With r2SCAN, we obtain for TiCu2Al2 in I4/mmm a lowest zone-center optical phonon frequency (negative if imaginary) of 128.8 cm-1.
Calculations on gurimite (Ba3V2O8) (-1% biaxial strain parallel to (0001)) with r2SCAN yield a perpendicular strain ε_⊥ along the (0001) normal of 0.698 %.